Ba₁₂Ho₇AlO₂₄ [R-3, no. 148] / HSE06 / formation energy -3.06 eV per atom
Li₂Ti₃Al₅ [Pmma, no. 51] / r2SCAN / formation energy -0.34 eV per atom